formula & space group & case & method & remark & result \\
\hline
FePS & P21/c & Si substituting for P, 12.5% Si & r²SCAN & - & net spin magnetisation per cell 1 Bohr magnetons; maximum local spin moment 1.129 Bohr magnetons \\
LaNiCuSi$_{2}$ & P4/nmm, No. 129 & - & PET-OMat-S (machine-learned potential) & - & bulk modulus B$_{0}$ 113 GPa \\
CaAl$_{2}$SiO$_{6}$ & Cc, No. 9 & tin-on-aluminum substitution (6-fold site), 1 of 8 replaced & r2SCAN+rVV10 & doubtful: it includes the strain energy of another functional's geometry & substitution energy E$_{sub}$ 6.0 eV \\
ordered MoS$_{0.5}$Se$_{0.75}$Te$_{0.75}$ & P1, No. 1 & arsenic-on-tellurium substitution (site 3 of 3), 1 of 6 replaced & r2SCAN+D3(BJ)+SOC & doubtful: it includes the strain energy of another functional's geometry & substitution energy E$_{sub}$ 0.7 eV \\